V$_{3}$Pt/ZnO(000$\bar{1}$) Schottky contact | r²SCAN | interface energy: -1.27 J/m²